{"formula": "O solute at the CSL-matched Cu(111)‖Ti(0001) interface", "case": "lowest-energy site, 1 solute atom per 0.66 nm², 4:3 coincidence of surface unit cells, 30° in-plane rotation, Ti strained by -0.6% and -0.6%", "xc": "r2SCAN", "remark": "an idealized interface, with no sites tried inside the Ti", "minimum O-Ti distance from the solute [Å]": 1.88, "V_Voronoi of the O solute [Å³]": 10.4}
{"formula": "O at the Ru(0001)/TiN(001) coincidence interface", "case": "site of lowest segregation energy, one solute atom per 1.01 nm², near-coincidence match of 16:11 surface cells, in-plane rotation 4.3°, misfit accommodated by straining TiN 3.1% and -0.2%", "xc": "r2SCAN", "remark": "an idealized interface, with no sites tried inside the TiN", "minimum O-Ti distance from the solute [Å]": 1.88, "minimum O-Ru distance from the solute [Å]": 2.04, "minimum O-N distance from the solute [Å]": 2.59, "Bader charge of the oxygen solute [e]": -1.07, "V_Voronoi of the O solute [Å³]": 12.2}